First-principles data

non-crystalline SiO2 carrying 4.1 OH per nm² of surface, Cl atom (in Cl4W; bonded to W; one of 4 alike) of the adsorbed product of the step O-H* + O-WCl5* → (O)2WCl4* + HCl (earlier: WCl6 binds at O-H and loses Cl as HCl), areal coverage of 0.69 per square nanometer by PBEsol ΔSCF on r2SCAN+rVV10 geometries (remark: its lab check passed, but had no case like this; one small patch, and a learned potential made the glass; the surface is metastable, as it has a lower form; the product may have lower forms; less sure, as electrons probably drifted into a level that the hole pulls down) -> BE(Cl 2p3/2) relative to E_vac of the surface prior to adsorption (single-line experimental calibration) 204.64 eV
aminated monoclinic HfO2(001) slab with 3.8 NH2 and 3.8 OH per nm², both in bridge sites, Cl atom (bonded to Cl; accepting an H bond from N) of intact adsorbed Cl2, areal coverage of 0.95 per square nanometer by r2SCAN ΔSCF on r2SCAN+rVV10 geometries (remark: its lab check passed, but had no case like this; the surface is metastable, as it has a lower form; at best metastable, as a reacted form is lower; a bond of the surface opens) -> BE(Cl 2p3/2) relative to E_vac of the surface prior to adsorption (single-line experimental calibration) 201.92 eV